Computed values

* Zn2SnSiAs4 (I-4): r²SCANh calculated band gap 1.51 eV
* TiB3O6 (P63cm): HSE06 hybrid DFT calculated band gap 2.76 eV
* V2TeO7 (P212121): DD-r²SCANH with spin-orbit coupling calculated band gap 4.42 eV
* Li4Cu(C6H4O3N)4(OH)·3H2O (P1): DD-r²SCANH with spin-orbit coupling calculated band gap 4.77 eV
* AgAlP2S6 (P-31c): r²SCAN+rVV10 calculated band gap 2.16 eV
* Li5Zn2GaN4 (I-4): HSE06 hybrid DFT calculated band gap 2.73 eV
* BaBi2S4 (R-3m): r²SCAN+rVV10 calculated band gap 1.26 eV
* Sc2Hf2ZrN5 (I4/mmm): r2SCAN meta-GGA calculated band gap 0.00 eV